First-principles data

- clean Mo(110), trimethylindium adsorbed on a full inhibitor layer of butanethiol (bound by BuSH → C4H9S* + ½ H2; 5.9 per nm²), less one molecule per cell,, 1.54 nm² cell: transition-state theory on r2SCAN+rVV10 (remark: not checked against measurements; with estimated vibrations) log10 of the first-order rate constant for molecular desorption in s⁻¹ at 150 °C 12.8
- one Na atom on free-standing graphene with a divacancy whose 4 rim atoms are each terminated by one H: RPBE on r2SCAN+rVV10 geometries (remark: not checked against measurements) through-sheet diffusion barrier from where the atom lands 1.80 eV
- bare Ir(111), etch step O2(g) → O (on 1 Ir) + O (on 3 Ir) (O2 breaking its O-O bond), 1.02 nm² cell: transition-state theory on r2SCAN+rVV10 (remark: not checked against measurements) log10 of the kinetic constant in s⁻¹ for the adsorbed molecule passing over the barrier at 25 °C 11.0, log10 of the kinetic constant in s⁻¹ for the adsorbed molecule passing over the barrier at 250 °C 11.9
- the reaction cyclo[C(CH2CH3)(SiCl2)CHCHCHCH]* → (EtCp)* + SiCl2* on Si-terminated CoSi2(111): rev-vdW-DF2 (remark: this method missed its lab check) forward barrier Ea,fwd, referenced to the adsorbed reactant 0.76 eV
- amorphous HfO2 with 6.7 OH per nm², reaction O-H* + SiMe3(NMe2) → O-SiMe3* + HNMe2 (first ligand exchange), 1.19 nm² cell: r2SCAN+rVV10 (remark: one patch of a glass that a learned potential made) r(Si-O), bond formed, in the product geometry 1.67 Å
- interstitial O in a stack of a-SiO2 between Mo(110) electrodes, O-enriched by 1.8 per nm², 1.2 Å from the electrode's outer plane at interface 1, 8.9×10¹³ per cm²: DFT (PBEsol) (remark: one site in one model) Bader electrons gained by the electrode from the defect -0.99, atoms-in-molecules (AIM) net charge on the oxygen atom -1.04 e
- Al(N(CH3)2)(CH3) adspecies on (110)-oriented, aluminum-terminated gamma TiAl: rev-vdW-DF2 (remark: this method missed its lab check) formation energy relative to Al(s), CH4(g), NH3(g) and H2(g) 0.44 eV
- polar orthorhombic (Pca21) Hf0.5Zr0.5O2 with Cd on 3.12% of the cation sites and compensating vacancies on 1.56% of the O sites, stress-free, one quasi-random Zr16Hf15CdO63 cell: r2SCAN meta-GGA average clamped static dielectric constant 23.6, static k value along the long a-axis at fixed strain 20.6, static relative permittivity εr along the b axis at constant strain 25.1, static dielectric constant along the polar c axis at fixed strain 25.1
- reactant complex of the gas-phase ligand exchange Ni(CH2CHCH2)Cp + AlH3 → NiH(CH2CHCH2) + AlH2Cp, singlet: ωB97X-D3(BJ) r(Ni–C) of the scissile bond 2.09 Å, bond order (Mayer) of the Ni–C bond broken on going from reactants to products 1.84, r(Al–H) of the scissile bond 1.60 Å, bond order (Mayer) of the Al–H bond broken on going from reactants to products 0.93, nickel–hydrogen distance for the bond that the reaction forms 3.19 Å, Mayer bond index of the Ni-H bond that the reaction creates 0.00
- amorphous Al2O3 surface with OH at an areal density of 7.2 nm⁻², C atom (bonded to O and Co; one of 2 alike) of intact adsorbed CoCp(CO)2, coverage 0.90 per nm²: HSE06 ΔSCF on r2SCAN+rVV10 geometries (remark: its lab check passed, but had no case like this; one small patch, and a learned potential made the glass; the surface is metastable, as it has a lower form) C 1s core-level binding energy (CLBE, from the surface's pre-adsorption vacuum level, aligned to one measured peak) 293.35 eV
- InGaZnO4 in a low-density amorphous state at 5.53 g/cm³, O atom (bonded to 1 In, 1 Ga and 2 Zn; 3.70 Å from the defect) at interstitial H (charge -1; as H on metal; nearest metals Ga at 1.6 Å, Zn at 1.7 Å, Ga at 3.1 Å, Ga at 3.1 Å and Ga at 3.1 Å): LAK on r2SCAN geometries (remark: such values missed their lab check; a learned potential made the glass; usually not the lowest form at this charge) ¹⁷O quadrupolar coupling constant C_Q 2.24 MHz
- 4H-silicon carbide, Ti_i, 4H polytype, charge 0, spin 1, about Cs symmetry, nucleus: Si with 4 C at 1.79 to 1.99 Å and 1 Ti at 2.22 Å, 2.22 Å from the atom with the most spin, mean of 2 alike: r2SCAN on HSE06 geometries (remark: the ground state is unsure) ∫(ρ↑ − ρ↓) dV over the atom's Voronoi cell 0.060 electrons
- gaseous BH2(SMe), name: (methanethiolato)borane: ωB97X-D3(BJ) B–H interatomic distance (central atom to ligand) 1.193 Å, interatomic distance d(B-S) 1.753 Å, hydrogen–boron–hydrogen angle 123 deg, H-B-S bond angle (min.) 116 deg, maximum H-B-S angle 121 deg
- Cu substituting for Si at the Σ5 (001) twist grain boundary in diamond-cubic Si, substituting on the most compressed Si site, charge 0, one solute atom per 1.48 nm²: r2SCAN meta-GGA (remark: not checked against measurements) E_seg relative to a substitutional site in bulk Si (negative if bound) -1.10 eV
- clean Co(0001), O atom (in C5O5W; bonded to C; one of 3 alike) of reacted W(CO)6 (split into C5O5W (on Co) and CO (on Co)), coverage 1.19 per nm²: RPBE ΔSCF on r2SCAN+rVV10 geometries (remark: its lab check passed, but had no case like this; other products may be lower) Fermi-referenced O 1s XPS binding energy calibrated to a single measured peak 532.06 eV
- an isolated pair of neutral Cr and W atoms, lowest electronic state found, spin-unrestricted: scalar-relativistic r2SCAN difference between the numbers of majority- and minority-spin electrons at 0.3 Å 2, difference between the numbers of majority- and minority-spin electrons at 0.35 Å 4, difference between the numbers of majority- and minority-spin electrons at 0.4 Å 2, difference between the numbers of majority- and minority-spin electrons at 0.45 Å 2, difference between the numbers of majority- and minority-spin electrons at 0.5 Å 2, difference between the numbers of majority- and minority-spin electrons at 0.6 Å 2
- system of two uncharged La atoms in free space, lowest electronic state found, relative to the separate atoms: scalar-relativistic LDA (remark: not checked against measurements) pair interaction energy at an interatomic distance of 1.4 Å 72.45 eV, pair interaction energy at an interatomic distance of 1.5 Å 48.35 eV, pair interaction energy at an interatomic distance of 1.6 Å 31.33 eV, pair interaction energy at an interatomic distance of 1.8 Å 11.80 eV, pair interaction energy at an interatomic distance of 2 Å 2.470 eV, pair interaction energy at an interatomic distance of 2.2 Å -1.864 eV
- InGaZnO4 (R3m) with Sb on 6.25% of the Zn sites (7.7×10²⁰ cm⁻³), crystal with Ga and Zn in separate layers, periodic array of neutral dopants, at the undoped r2SCAN lattice, site symmetry m, no spin-orbit coupling: LAK on r2SCAN geometries (remark: not checked against measurements) height of the Fermi level above the conduction band bottom for rigid-band doping of the pure crystal to the same free-electron density 0.971 eV, electronic density of states at EF from the undoped band structure, rigidly filled with the same number of conduction electrons 1.5e+21 per eV per cm³
- beta-gallium oxide, Ga_i-Al_Ga, charge +1, on the Ga site with 4 O at 1.84 to 1.87 Å, atom: Ga with 4 O at 1.95 to 2.05 Å, 1 Ga at 2.26 Å and 1 Al at 2.60 Å, part of the defect: r2SCAN ΔSCF (remark: such values missed their lab check, which had only other elements) Ga 2p core-level binding energy shift relative to the average over Ga sites in the perfect crystal -0.32 eV, Ga 2p BE shift due to initial-state effects, relative to the pristine bulk value averaged over Ga sites 0.33 eV, screening contribution to the Ga 2p binding-energy shift vs. the gallium site average in the pristine crystal -0.65 eV
- hexagonal AlB2 (aluminum diboride) (#191): r2SCAN + Boltzmann transport with electron-phonon scattering (remark: this method missed its lab check) ρa(295 K), phonon-limited 4.08 micro-ohm cm, ρph along the c axis at 295 K 3.44 micro-ohm cm, phonon-limited ρ (295 K, from direction-averaged σ) 3.84 micro-ohm cm, λ_mfp at 295 K, from ρλ/ρe-ph 24.7 nm
- pristine (100) surface of TiN, MoO2Br2 adsorbed on a full inhibitor layer of acetylacetone (enol) (bound by Hacac → C5H7O2* + ½ H2; 3.4 per nm²), less one molecule per cell,, 1.78 nm² cell: r2SCAN+rVV10 (remark: not checked against measurements; the adsorbed precursor is ionized, so this holds only at about one per cell) adsorption energy of the intact molecule, negative when bound -1.18 eV
- reaction Ni(Me-amd)2* + H* → Ni(Me-amd)* + HMe-amd* on Ni-terminated δ-Ni2Si(100) (axes b < a < c), HMe-amd: N,N'-dimethylacetamidine, Me-amd: N,N'-dimethylacetamidinate: harmonic transition-state theory on rev-vdW-DF2 (remark: this method missed its lab check on barriers; the saddle is only one stage's, and another may be higher; the barrier may be far too high, as the path may not begin at the reactant's lowest pose; DFT didn't follow the whole path) common logarithm of the rate constant of the forward reaction in s⁻¹ per site, at 200 °C and unit coverages 4.0, common logarithm of the rate constant of the forward reaction in s⁻¹ per site, at 300 °C and unit coverages 5.6, common logarithm of the rate constant of the forward reaction in s⁻¹ per site, at 400 °C and unit coverages 6.8, log10 of the reverse rate constant in s⁻¹ at 300 °C, per site at unit coverages 3.7
- orthorhombic RhSi (rhodium silicide) (#62), freestanding nanowire (growth direction [010], diameter 0.75 nm), 10 atoms per repeat, as Rh5Si5: r2SCAN meta-GGA broken-bond fraction of the ideal bulk-truncated structure (bulk bonds ≤ 2.89 Å) 32 %, proportion of under-coordinated atoms in the unrelaxed, as-cut geometry 80 %
- an intermediate of the gas-phase ligand exchange AlF3 + BH3 → AlHF2 + BH2F, singlet, with both the old and the new bonds: ωB97X-D3(BJ) r(Al–F) of the scissile bond 1.76 Å, bond order (Mayer) of the Al–F bond broken on going from reactants to products 0.71, r(B–H) of the scissile bond 1.31 Å, bond order (Mayer) of the B–H bond broken on going from reactants to products 0.55, aluminum–hydrogen distance for the bond that the reaction forms 1.73 Å, Mayer bond index of the Al-H bond that the reaction creates 0.43